1. Ge(111) surface with each topmost Ge atom bonded to one H atom, etch step (*Ge)3Ge(NH2) + H2O(g) → (*Ge)2Ge(NH2)(OH) + *GeH (H2O breaking the Ge-Ge back bond), 1.25 nm² cell: HSE06-D3(BJ)//r2SCAN+rVV10 (remark: r2SCAN+rVV10 missed its lab check on barriers) forward barrier from the adsorbed state 2.29 eV, transition-state energy relative to the separated reactants 1.95 eV, Ea (reverse) 1.05 eV
2. vacant O site near the boundary between non-crystalline La₂O₃ and non-crystalline HfO₂, 1.2 Å into the amorphous HfO2 from interface 2, at a site bonded to 3 Hf + 1 La: HSE06 (remark: one site in one model; a metastable level; the glass itself may hold the carrier; a lower structure may be missing; this method missed its lab check) thermodynamic transition level ε(+2/+1) relative to the valence band maximum of amorphous La₂O₃ 4.11 eV, (+2/+1) charge transition level below the CBM of amorphous La₂O₃ 0.62 eV, thermodynamic transition level ε(+2/+1) relative to the valence band maximum of amorphous HfO₂ 4.85 eV, (+2/+1) charge transition level below the CBM of amorphous HfO₂ 0.71 eV
3. Si vacancy with 3 N in place of 3 C beside it near the interface of nitrided SiO2 on the polar faces of 4H-SiC, 3.2 Å into the 4H-SiC from interface 1, the Si face, (0001), of 4H-SiC against nitrided SiO2: HSE06 (remark: one site in one model; this method missed its lab check) trap energy ET − EV for the +1/0 transition, with EV of 4H-SiC 1.49 eV, trap energy ET − EV for the 0/-1 transition, with EV of 4H-SiC 1.56 eV
4. Ga7AlAs8 (F-43m), B on Al's site, an ordered alloy, with the pure elements as reservoirs: r2SCAN with HSE06 band edges (remark: not checked against measurements) energy of defect formation with the Fermi level at the gap centre 2.03 eV, stable charge state q at midgap EF 0.00 e
5. wurtzite beryllium oxide, interstitial nickel (Niᵢ) diffusion, path: the lowest for long-range travel within one plane, charge 0: HSE06 (remark: a rival form or path lies close; not checked against measurements) ΔVm (> 0 if the migration barrier rises under compression) 0.1 Å^3, strain derivative of the migration barrier for biaxial strain in the (001) plane (tensile positive) -22 meV/%, minimum strain derivative of the migration barrier over orientations, uniaxial stress along [100] (tensile strain positive) -63 meV/%, max. dE_m/dε over orientations (uniaxial stress ∥ [100], tensile ε > 0) 83 meV/%
6. bare molybdenum (110) substrate, band of the antisymmetric deformation of CH3 bonded to C (2 modes per cell) at the reacting site after the step Pt(MeCp)Me3 → Pt(MeCp)Me2* + Me*, 1.1 nm² cell: PBEsol (remark: such values missed their lab check in r2SCAN+rVV10; other bonds also changed, which the equation doesn't show; the product may have lower forms) harmonic vibrational frequency (intensity-weighted average) 1396 1/cm
7. 3R-molybdenum disulfide, gold at an interstitial site (Auᵢ): DD-RSH-CAM (remark: a lower state may be missing; spin-orbit coupling matters here, and is left out; a less sure level; may be too deep; less sure for a partly filled d or f shell; this method missed its lab check) (+1/0) CTL above the VBM 1.11 eV, (+1/0) CTL below the CBM 0.21 eV
8. interstitial H near the interface of Al2O3 on Si(001), 0.5 Å into the amorphous Al2O3 from interface 1, the upper (001) face of Si against Al2O3, bonded to 1 O at charge +1, bonded to 1 Al at charge -1: r²SCAN (remark: one site in one model; its depth differs with its charge; the same calculation in HSE06 missed its lab check) +1/-1 CTL with respect to the VBM of Si 0.67 eV